Computed values

[r²SCAN] AuGa4 [Im-3m]: width of the photon-energy range with indefinite permittivity = 0.00 eV, C*_ab = 1, L* value = 93, a* (+ red, − green) = -1, b* value = 0.00, plasma energy (minimum over polarisation directions) = 8.47 eV